First-principles data

HfSeH₂ (space group No. 160) | PBEsol | conduction-band effective mass: 0.29 m_0
CaSrBaS₃ (space group No. 12) | HSE06 | V/N: 27.8 Å³/atom
GaNi₂Co (space group No. 123) | HSEsol | V/N: 11.3 Å³/atom
Zn₃Hf (space group No. 123) | PBEsol (remark: without LO-TO splitting) | maximum zone-center phonon frequency (no LO-TO splitting): 195 cm⁻¹
Pt₅Rh (space group No. 12), uniaxial [100] strain of +2.4% | SevenNet-0 (machine-learned potential) (remark: without LO-TO splitting) | maximum zone-center phonon frequency (no LO-TO splitting): 168 cm⁻¹
ZrMg₂O₄ (space group No. 74) | AM05 | one-third of the trace of the high-frequency dielectric tensor: 3.656 | zero-frequency electronic refractive index (directional average): 1.912
Ag2Al (space group Cm) | r2SCAN | V/N: 16.6 Å³/atom
Zr₃Hf₂N₄ (space group No. 164) | r2SCAN | theoretical bandgap: 0.00 eV
TiRu2Pt2Al3 (space group P4mm) | PBEsol | bulk modulus B0: 215 GPa
In₄P₃As (space group No. 156) | LDA | hole eff. mass (directional harmonic avg.): 0.080 m_0
RuWSiGe₃ (space group No. 38) | MS-B86bl | DOS within ~0.2 eV of EF: 0.610 states/eV per atom
LiHTe (space group No. 40) | r2SCAN | lowest optical phonon frequency at Γ (imaginary shown as negative): 57.60 cm⁻¹ | one-third of the trace of the high-frequency dielectric tensor: 3.700 | zero-frequency electronic refractive index (directional average): 1.923
Ru₂CaGe₂ (space group No. 139) | HSE06 | V/N: 18.0 Å³/atom
gamma-magnesium orthogermanate, +3% [001] uniaxial strain, lateral dimensions fixed | GW (G₀W₀@HSE06) | theoretical direct gap Eg,dir: 6.402 eV [experiment: Mg2GeO4 (spinel, Fd-3m): optical gap = 5.1 eV (film, spectroscopic ellipsometry)]
Mg3AuCu2 (space group P-3m1) | PBEsol | bulk resistivity at room temperature: 5.7 uOhm cm
TiAg₂BaF₈ (space group No. 10), +1.5% (100) biaxial strain | r2SCAN | static k value: 10.6